Simulation summary

DFT-PBEsol predicts that the HfPd2Si2(100) surface (space group I4/mmm) (5.8 Å film) has a specific surface energy of 1.9 J/m^2.
DFT (LDA) predicts that the (010) surface of AgCuAu2Sn2 (space group Cmme) (6.6 Å film) (remark: doubtful: it includes the strain energy of another functional's geometry) has a specific surface energy of 0.9 J/m^2.
r2SCAN+SOC predicts that the Ir5Rh4(100) surface (space group I4/mmm) (12.1 Å film) (remark: doubtful: it includes the strain energy of another functional's geometry) has a specific surface energy of 2.8 J/m^2.
PET-MAD-S 1.6 (machine-learned potential) predicts that the Y4Rh2Au(10-11) surface (space group R-3m) (8.2 Å film) has a specific surface energy of 1.0 J/m^2.
MACE-MPA-0 (machine-learned potential) gives the (010) surface of Ag2In5Sn (space group Cm) (4.8 Å film) a specific surface energy of 0.4 J/m^2.
PET-OMAD-S (machine-learned potential) predicts that the BaCa2P2(10-11) surface (space group P-3m1) (10.8 Å film) has a specific surface energy of 0.4 J/m^2.
r2SCAN+rVV10 gives the HgZn2Se2Te(11-20) surface (space group P3m1) (4.2 Å film) a specific surface energy of 0.3 J/m^2.
DFT-r2SCAN predicts that the Co5CuAl6(010) surface (space group Cmmm) (18.2 Å film) (remark: doubtful: it includes the strain energy of another functional's geometry) has a specific surface energy of 2.2 J/m^2.
PET-OMat-S (machine-learned potential) predicts that the Y2Pd2In(100) surface (space group P4/mbm) (15.3 Å film) has a specific surface energy of 1.2 J/m^2.
vdW-DF3-opt1 predicts that the Cu2SiTe3(100) surface (space group Imm2) (8.4 Å film) (remark: doubtful: it includes the strain energy of another functional's geometry) has a specific surface energy of 0.4 J/m^2.
DFT-r2SCAN predicts that the Ni5Al(001) surface (space group Pmmn) (9.9 Å film) has a specific surface energy of 2.4 J/m^2.
r2SCAN+SOC gives the (100) surface of CaTi2Ir2 (space group I4/mmm) (6.3 Å film) (remark: doubtful: it includes the strain energy of another functional's geometry) a specific surface energy of 1.8 J/m^2.
DFT-PBEsol gives the LaSc2Ga2(100) surface (space group I4/mmm) (4.4 Å film) a specific surface energy of 1.2 J/m^2.
r2SCAN+SOC gives the (100) surface of LaPtGa2Al (space group Imm2) (17.0 Å film) (remark: doubtful: it includes the strain energy of another functional's geometry) a specific surface energy of 1.3 J/m^2.
HISS+SOC gives the (11-20) surface of Cs4ZnAs2 (space group R-3m) (6.2 Å film) (remark: doubtful: it includes the strain energy of another functional's geometry) a specific surface energy of 0.2 J/m^2.
PET-OMat-S (machine-learned potential) gives the (010) surface of MgLa2RhO6 (space group P21/c) (5.6 Å film) a specific surface energy of 1.2 J/m^2.